Calculations on the reaction Al* + 3 F* + en(g) → Al vacancy + AlF3(en)(g) (en = ethylenediamine) at a top Al atom (originally bonded to 3 O and 3 F) on fluorinated α-Al2O3(0001), with 15.3 F per nm² (1.37 nm² cell) with HSE06-D3(BJ)//r2SCAN+rVV10 (remark: not checked against measurements) yield an overall reaction energy per removed atom of 2.51 eV.